Computed values

Task: estimate the r²SCAN result for CrB-type niobium monoboride (-1.6% biaxial strain in the (001) plane).
Answer: minimum optical phonon frequency ω_min at the Γ point (imaginary modes negative) 228.6 cm^-1

Q: What does GGA-PBEsol give for MgZn5S2Se4 [Cm]?
A: The minimum optical phonon frequency ω_min at the Γ point (imaginary modes negative) is 47.74 cm^-1, the mean electronic dielectric constant ε_∞ is 6.434 and the orientationally averaged refractive index in the long-wavelength limit is 2.537.

Task: estimate the r²SCAN result for ZnZrIrNi [F-43m] (on the lattice of MgZrIrNi).
Answer: minimum optical phonon frequency ω_min at the Γ point (imaginary modes negative) 117.5 cm^-1

Q: What does r²SCAN give for Hg6S3Se2Te [P3m1] (on the lattice of Cd6S3Se2Te)?
A: The minimum optical phonon frequency ω_min at the Γ point (imaginary modes negative) is 10.15 cm^-1.

Q: What does r²SCAN give for InAl4P3Sb2 [R3m]?
A: The minimum optical phonon frequency ω_min at the Γ point (imaginary modes negative) is 40.93 cm^-1, the lattice thermal conductivity (κ_xx + κ_yy + κ_zz)/3 at 300 K is 20.41 W/mK, the κ_lat ⊥ c at 300 K is 25.36 W/mK and the Tr(κ_L)/3 at 300 K with zero isotopic mass variance is 20.58 W/mK.

Q: What does r²SCAN give for AgInSn2 [P4/mmm]?
A: The minimum optical phonon frequency ω_min at the Γ point (imaginary modes negative) is 24.05 cm^-1.

Task: estimate the GGA-PBEsol result for MgScZnPt [P4mm].
Answer: minimum optical phonon frequency ω_min at the Γ point (imaginary modes negative) 96.96 cm^-1

Q: What does GFN1-xTB (tight binding) give for Pd7In [I4/mmm]?
A: The minimum optical phonon frequency ω_min at the Γ point (imaginary modes negative) is 75.74 cm^-1.

Q: What does r²SCAN give for Sr6SiGeO2 [Imm2] (at 0.5 GPa)?
A: The minimum optical phonon frequency ω_min at the Γ point (imaginary modes negative) is 10.97 cm^-1.

Task: estimate the r²SCAN result for YGe2TaO8 [I-4].
Answer: minimum optical phonon frequency ω_min at the Γ point (imaginary modes negative) 148.4 cm^-1, lattice thermal conductivity (κ_xx + κ_yy + κ_zz)/3 at 300 K 7.724 W/mK, κ_lat ⊥ c at 300 K 8.915 W/mK, lattice contribution to the c-axis thermal conductivity at 300 K 5.343 W/mK and Tr(κ_L)/3 at 300 K with zero isotopic mass variance 7.769 W/mK

Q: What does r²SCAN give for Ba4As2ClBr [P2/m]?
A: The minimum optical phonon frequency ω_min at the Γ point (imaginary modes negative) is 46.88 cm^-1.

Q: What does GGA-PBEsol give for Mg2Al3InO8 [Cm]?
A: The minimum optical phonon frequency ω_min at the Γ point (imaginary modes negative) is 48.94 cm^-1, the mean electronic dielectric constant ε_∞ is 3.694 and the orientationally averaged refractive index in the long-wavelength limit is 1.922.